We ran DFT (PBEsol) on Zr4AlN3 in P6_3/mmc (at a pressure of 2.5 GPa) and found that its relative change in volume ΔV/V_0 is -1.261 %.
We ran DFT-LDA on Co2Au3In3 in P3m1 (-1.5% strain applied along the [0001] axis) and found that its magnetization M is 0.32 μ_B/atom.
When anti-NiAs-type NbN (at a pressure of 20 GPa) is calculated with DFT (PBE), the relative change in volume ΔV/V_0 is -5.446 %.
When Au4N3Cl3 in C2 is calculated with DFT (PBE), the formation energy is 0.79 eV atom⁻¹.
We ran DFT (PBE) on rhombohedral perovskite BiAlO3 and found that its formation energy is -2.05 eV atom⁻¹.
When CsPbIClBr in Pmmm (shear strain of +3% between the [010] and [100] directions) is calculated with HSE06@PBE, the computed E_g^dir is 1.905 eV.
We ran HSE06 hybrid DFT on ScGaZnO4 in R3m (at the lattice parameters of InGaZnO4) and found that its computed E_g^dir is 4.002 eV.
When CaHgIn10 in P6/mmm is calculated with PET-OMAD-S (machine-learned potential), the lowest Γ-point phonon frequency excluding acoustic modes (imaginary reported as negative) is -43.93 cm-1.